compound & space group & system & theory & result \\
\hline
yttrium oxybromide (YOBr) & P4/nmm, #129 & - & r2SCAN+rVV10 & E_f -3.27 eV atom⁻¹ \\
Zr2SnO6 & C2/m, #12 & - & r2SCAN+rVV10 & net magnetization 0.00 μB/atom \\
Nb6AuPb & Pm-3, #200 & - & DFT-r2SCAN & average volume per atom 18.4 Å³ per atom \\
Sr3SnS4 & R3m & - & DFT-r2SCAN & electron band mass 0.46 m_e \\
infinite-layer SrFeO2 & P4/mmm, #123 & - & r2SCAN, averaged at 300 K & ⟨m_h*⟩ 0.82 m_e \\
ThReZn & Imma & - & r2SCAN+rVV10 & average volume per atom 19.3 Å³ per atom \\
ZnSbAs & Pna21 & - & r2SCAN+D4 & ρ 5.41 g/cm^3 \\
LiAlSiS4 & P222, #16 & wavelength: 1064 & at 1064 nm, r2SCAN carried to HSE06's gap by Miller's rule & effective nonlinear coefficient d_eff at 1064 nm in the optimum phase-matching direction 4.48 pm/V; nonlinear optical figure of merit d²/n³ for phase matching at 1064 nm 2.36 pm²/V²; orientationally averaged second-order non-linear coefficient d for a 1064 nm pump 4.08 pm/V; maximum second-order NLO coefficient d with the second harmonic co-polarized with the 1064 nm pump 5.57 pm/V \\
Li2PtSi & P63/mmc, #194 & - & DFT-r2SCAN & ρ 6.46 g/cm^3; formation energy with respect to competing phases 53 meV atom⁻¹; cohesive energy 4.04 eV atom⁻¹; N(E_F) 0.46 per eV per atom \\
Sr6PdPt & P312, #149 & wavelength: 633, thickness: 10 & DFT-PBE & plasma energy (minimum over polarisation directions) 1.67 eV; 633 nm reflectivity 60 %; quasi-static Q_LSPR (−ε_1/ε_2) at 633 nm 0.86; perceptual lightness L* 79; a* -1; b* component in CIE L*a*b* color space 15 \\
rhombohedral BaTiO3 & R3m & - & DFT-r2SCAN & max. longitudinal piezoelectric e coefficient 5.95 C/m2; maximum longitudinal piezoelectric charge constant 164.2 pC/N; maximum longitudinal piezoelectric voltage coefficient 122.2 mV m/N; maximum shear-mode piezoelectric charge constant among all cuts 329.8 pC/N; hydrostatic charge constant (d_h) 23.6 pC/N; max. k_t² 44.4 % \\
Cs2Bi2GeTe5 & R3m & - & r2SCAN+rVV10 & ρ 6.21 g/cm^3; formation energy with respect to competing phases 35 meV atom⁻¹; cohesive energy 2.90 eV atom⁻¹ \\